Simulation summary

Q: What does RPBE on rescaled r²SCAN geometries give for the V_Al–He complex in Ti2AlC in P63/mmc (nearest neighbors of He: 3 Ti) (remark: not checked against measurements)?
A: The binding energy of interstitial He to the vacancy (positive if they attract, without zero-point energy) is 1.75 eV and the binding energy of interstitial He to the vacancy (positive if they attract, with zero-point energy from r2SCAN) is 1.76 eV.